{"formula": "Be₃Zn₂CdSe₃Te₃", "sg": "P31m", "xc": "GW (G0W0@r²SCAN)", "calculated band gap [eV]": 2.70}